DFT results

Sc4Co5Al (P4/mmm, no. 123) was studied in r2SCAN, where its theoretical electronic band gap equals 0.0 eV.
Within r2SCAN+rVV10, BaLaAs2S6 (P21/c, no. 14) is found to have a K0 of 35 GPa.
Within r2SCAN, Na3Ag3W2O6F6 (R-3, no. 148) is found to have a C15 of 4.9 GPa.
Cs2Sn(IO3)6 (R-3, no. 148) was studied in r2SCAN, where its K0 equals 25 GPa.
AgPd2AuF8 (P-1, no. 2) was studied in r2SCAN+rVV10, where its rigidity modulus equals 17.7 GPa, its Young modulus equals 48.3 GPa, its Poisson ratio (ν) equals 0.36, its ρ_calc equals 6.71 g/cm^3, its B equals 51.7 GPa and its universal anisotropic index equals 2.1.
Within HSE06, KFe3(HPO4)2(H2PO4)F2 (C2/c) is found to have a theoretical electronic band gap of 3.8 eV.
Within r2SCAN, HfTaMo (Imma, no. 74) is found to have a Fermi-level density of states of 0.98 per eV per atom.
Within r2SCAN, Ba8ZnSn2 (C2/m, no. 12) is found to have a mean net atomic charge of Ba from Bader analysis of 0.82 e, a mean net atomic charge of Zn from Bader analysis of -2.08 e and a mean net atomic charge of Sn from Bader analysis of -2.24 e.